DFT results

| Crystal | Space group | Case | Theory | Result |
|---|---|---|---|---|
| HfZrO4 | Pc | Ge migration by the interstitial mechanism, ordered ferroelectric, charge +4 | r²SCAN | migration energy along [1 0 0] 2.21 eV; upper limit on E_mig for (0 1 0) in-plane diffusion 2.84 eV; upper limit on E_mig for 3D diffusion 3.71 eV |
| Cd₄TeSe₃ | P4̄3m | diffusion of interstitial Cd, ion charge: 2, path: the easiest | r2SCAN+rVV10 on a learned potential's paths | Em 0.38 eV |